{"compound": "cubic Ge", "space_group": "Fd-3m", "system": "under equibiaxial tensile strain in the (100) plane, relaxed along the normal", "method": "r2SCAN", "average biaxial true stress at 12% equibiaxial strain [GPa]": 9.74, "average biaxial true stress at 14% equibiaxial strain [GPa]": 10.3, "average biaxial true stress at 16% equibiaxial strain [GPa]": 10.5, "average biaxial true stress at 17.3% equibiaxial strain [GPa]": 10.7, "average biaxial true stress at 18% equibiaxial strain [GPa]": 10.7, "average biaxial true stress at 19% equibiaxial strain [GPa]": 10.4}
{"compound": "trigonal SiO2", "space_group": "P3_121", "system": "low-quartz structure, stretched by the same strain along both in-plane axes of (0001), thickness free to change", "method": "RPBE", "remark": "past the peak, where the crystal may have given way; past the first instability in r2SCAN", "average biaxial true stress at 35% equibiaxial strain [GPa]": 42.4}
{"compound": "Si3N4", "space_group": "P63/m", "system": "β-Si3N4-type structure, in biaxial tension in (11-20), equal strains in the plane, free along its normal", "method": "RPBE", "average biaxial true stress at 12% equibiaxial strain [GPa]": 37.6, "average biaxial true stress at 14% equibiaxial strain [GPa]": 40.7, "average biaxial true stress at 16% equibiaxial strain [GPa]": 43.1}
{"compound": "cubic Ta", "space_group": "Im-3m", "system": "under equibiaxial tensile strain in the (111) plane, relaxed along the normal", "method": "r2SCAN", "remark": "past the first instability in r2SCAN", "average biaxial true stress at 8% equibiaxial strain [GPa]": 16.6, "average biaxial true stress at 10% equibiaxial strain [GPa]": 20.8, "average biaxial true stress at 12% equibiaxial strain [GPa]": 25.0, "average biaxial true stress at 14% equibiaxial strain [GPa]": 28.4, "average biaxial true stress at 16% equibiaxial strain [GPa]": 31.0, "average biaxial true stress at 18% equibiaxial strain [GPa]": 32.9}
{"compound": "rhombohedral Al2O3", "space_group": "R-3c", "system": "corundum phase, (11-20) biaxial tension, equal in-plane strains, relaxed along the plane normal", "method": "RPBE", "average biaxial true stress at 0.8% equibiaxial strain [GPa]": 3.61, "average biaxial true stress at 2% equibiaxial strain [GPa]": 8.55, "average biaxial true stress at 4% equibiaxial strain [GPa]": 15.5, "average biaxial true stress at 6% equibiaxial strain [GPa]": 21.0, "average biaxial true stress at 8% equibiaxial strain [GPa]": 24.8}